Calculated properties

r²SCAN+rVV10 run on clean Si(001)-(2×1) with rebonded SB steps, reaction Ge2H6(g) → Ge2H5* + H* (dissociative adsorption) at two neighbouring rebonded atoms at a step's foot (bare Si and bare Si), surface supercell of 4.73 nm² (remark: a structure isn't fully relaxed; the steps were kept buckled, though a level form with spins is lower in some methods) finished: length of the new Ge-Si bond in the product = 2.39 Å, length of the new H-Si bond in the product = 1.49 Å